Computed values

BaLuAgSe3 in Cmcm, No. 63 | DFT (r2SCAN) | shear modulus 26 GPa | Young's modulus 67 GPa
TlSr2ScV2O10 in P-1, No. 2 | DFT (r2SCAN) | net moment 0.00 μB/atom
Mo10Ru15Ir14Zn21 in C2/m, No. 12 | DFT (r2SCAN) | net moment 0.00 μB/atom
Ba35GeO36 in P3m1, No. 156 | DFT (r2SCAN) | calculated band gap 1.68 eV
Li4Ca4Sb3As in P-62m, No. 189 | r2SCAN+rVV10 | energy of formation -1.11 eV/atom
wurtzite-stannite Ag2HgSnSe4 | the study of doping limits (r2SCAN+rVV10, against HSE06's band edges) | n-type doping limit below the conduction-band bottom -0.22 eV | p-type doping limit above the valence-band top 0.17 eV
PbHfO3(02-21) slab in R3c, No. 161 | DFT (r2SCAN) | surface energy 1.15 J/m2
Ag2CuTaS4 in P-42m | DFT (r2SCAN) | bulk modulus 29 GPa
Mn2Co3Si8 in P4/mmm, No. 123 | DFT (r2SCAN) | density 5.54 g/cm³ | energy above competing phases 74 meV/atom | cohesive energy 4.77 eV/atom | states at Fermi level 0.18 per eV per atom
Hf3Sn2B3 in P-6m2, No. 187 | DFT (r2SCAN) | shear modulus 110 GPa | Young's modulus 264 GPa
Nb3Cu in P4/nmm, No. 129 | DFT (r2SCAN) | energy of formation 0.03 eV/atom
ScGa3Al2 in P-4m2, No. 115 | DFT (r2SCAN) | energy of formation -0.23 eV/atom
SnTaO4 in C2/c, No. 15 | DFT (r2SCAN) | energy above competing phases 3 meV/atom
BaLaF5 in C2/c, No. 15, element: F, temperature: 800, vacancies: 1 | PET-MAD corrected by r2SCAN+U, by classical dynamics (remark: from a line fitted to a curved Arrhenius plot) | activation energy of F's diffusion with 1% of its sites empty, in dynamics under a potential corrected by DFT 0.59 eV
Ca6Mg2As2Te5 in R-3m, No. 166 | r2SCAN+rVV10 | bulk modulus 46 GPa
Ca3Ru4Ge4 in I-43m, No. 217 | DFT (r2SCAN) | bulk modulus 117 GPa